Simulation summary

Task: estimate the DFT-LDA result for Zr3HfTi2Ge2P in Amm2 (remark: doubtful: it includes the strain energy of another functional's geometry).
Answer: ΔE_mix vs. P-62m Zr3Ti3Ge2P and P-62m Zr3Hf3Ge2P 7.675 meV/atom